DFT results

[ωB97M-V//r2SCAN+rVV10] SiMe3(NMe2) adsorbed on AlN(0001), with three F for every four top Al atoms, molecularly adsorbed at 1.00 per nm² (remark: not checked against measurements; the slab has an unscreened polarization field; a bond of the surface opens): adsorption energy (negative if bound) = -2.29 eV
[optB88-vdW//rev-vdW-DF2] C₂H₂ on Al-terminated D0₂₃-ZrAl₃(110) (remark: the same calculation in rev-vdW-DF2 missed its lab check): adsorption energy E_ads (negative = bound) = -2.47 eV, formation energy referenced to gas-phase CH₄ and H₂ = 1.96 eV
[optB88-vdW//rev-vdW-DF2] RuO₄ on Ru(101̄5) with 14.8 preadsorbed H atoms per nm², 1.35 nm² of surface per periodic cell (remark: the same calculation in rev-vdW-DF2 missed its lab check on clean surfaces; the layer rearranges into a higher form than its reference, and a lower one may exist; the layer has a lower arrangement that the search missed): adsorption energy E_ads (negative = bound) = -4.40 eV
[RPBE//rev-vdW-DF2] CH₃ on Mo(321) with 2.7 preadsorbed CH₂CHCH₂ per nm², 1.11 nm² of surface per periodic cell (remark: the same calculation in rev-vdW-DF2 missed its lab check on clean surfaces): adsorption energy E_ads (negative = bound) = -1.61 eV, change in adsorption energy relative to the clean surface (positive = weaker binding) = 0.73 eV
[optB88-vdW//rev-vdW-DF2] HCHO on Rh(111) with 6.0 preadsorbed Cl atoms per nm², 1.01 nm² of surface per periodic cell (remark: the same calculation in rev-vdW-DF2 missed its lab check on clean surfaces): adsorption energy E_ads (negative = bound) = -0.72 eV, change in adsorption energy relative to the clean surface (positive = weaker binding) = 0.39 eV
[r2SCAN+rVV10//rev-vdW-DF2] TaBr₅ adsorbed on I-precovered (6.5 nm⁻²) Si-terminated TaSi₂(101̄2), 1.53 nm² of surface per periodic cell (remark: the same calculation in rev-vdW-DF2 missed its lab check on clean surfaces; the surface itself rearranges; an adsorbed state may be short-lived; the search may have missed a lower arrangement of the layer): adsorption energy E_ads (negative = bound) = -0.73 eV
[r2SCAN+rVV10] B₂H₆ adsorbed on fluorinated bixbyite Y₂O₃(111) with 3.1 bridging F per nm², molecularly adsorbed at 0.52 per nm² (remark: not checked against measurements; at best metastable, as a reacted form is lower in r2SCAN+rVV10): adsorption energy (negative if bound) = -0.52 eV
[r2SCAN+rVV10//rev-vdW-DF2] MoH2Cp2 adsorbed on Si-terminated tetragonal MoSi2(112) precovered with 7.3 H per nm², 1.65 nm² of surface per periodic cell (remark: the same calculation in rev-vdW-DF2 missed its lab check on clean surfaces; the surface itself rearranges): adsorption energy E_ads (negative = bound) = -1.56 eV
[rev-vdW-DF2] Al(iPr-amd)Cl₂/Ni₂Al₃(101̄1) (Al-terminated), iPr-amd: N,N'-diisopropylacetamidinate (remark: this method missed its lab check; some starts fell apart, so it may be short-lived): adsorption energy E_ads (negative = bound) = -1.73 eV, E_f [Al(s)/CH₄(g)/NH₃(g)/HCl(g)/H₂(g) references] = 1.29 eV
[vdW-DF2] hexafluorobutadiene adsorbed on bare Pd(111), coverage 0.95 per nm², intact (remark: the same calculation in r2SCAN+rVV10 missed its lab check): adsorption energy (negative if bound) = -0.98 eV
[rev-vdW-DF2//r2SCAN+rVV10] hexafluorobutadiene adsorbed on fluorinated rutile SnO2(110), with 4.7 terminal F and 4.7 bridging F per nm², molecularly adsorbed at 0.78 per nm² (remark: not checked against measurements; the gap nearly closes, so it's sensitive to the cell and method; depends on the slab's thickness): adsorption energy (negative if bound) = -0.81 eV
[ωB97M-V//r2SCAN+rVV10] Si(OEt)4 adsorbed on bare In0.5Ga0.5As(110), molecularly adsorbed at 0.51 per nm² (remark: the same calculation in r2SCAN+rVV10 missed its lab check; the alloy is an ordered stand-in): adsorption energy (negative if bound) = -1.66 eV